Calculated properties

crystal; space group; system; method; remark; result
beta-silicon nitride (0001); P6_3/m, #176; 4.4 Å slab; revPBE; -; valence band maximum below the vacuum level 5.58 eV
Zr2Ga; I4/mcm; (101) surface, 6.3 Å film; DFT (r2SCAN); doubtful: it includes the strain energy of another functional's geometry; surface energy γ 1.83 J/m2